1. near-interface C_Si centre for SiO2 on the polar faces of 4H-SiC, interface model 3, interface 1 between 4H-SiC (Si face, (0001)) and amorphous SiO2, 4.1 Å into the SiO2, 4 O nearest neighbours: HSE06 (remark: one site in one model) net spin magnetic moment in charge state 0 0.00 μB, closest-neighbor bond length of the C atom, to O, charge state 0 1.201 Å, intrinsic atomic orbital charge, C atom, q = 0 0.74 e